Simulation summary

compound, space group, method, result
oxovanadium(IV) hydroxide, "C2/c, No. 15", r2SCAN+U+rVV10, elastic modulus c11 107 GPa; elastic modulus c12 52.4 GPa; elastic modulus c13 64.3 GPa; elastic modulus c22 146 GPa; elastic modulus c23 58.8 GPa; elastic modulus c33 149 GPa
RhSmZn, "Pnma, No. 62", r²SCAN, elastic modulus c11 144 GPa; elastic modulus c12 86.3 GPa; elastic modulus c13 69.4 GPa; elastic modulus c22 130 GPa; elastic modulus c23 100 GPa; elastic modulus c33 154 GPa
Bi₂CrO₆Zn, "P1, No. 1", r2SCAN+U, elastic modulus c45 -7.0 GPa; elastic modulus c46 4.2 GPa; elastic modulus c56 -5.3 GPa
Co₅Nb, "F4̄3m, No. 216", r²SCAN, elastic modulus c11 292 GPa; elastic modulus c12 162 GPa; elastic modulus c44 66.9 GPa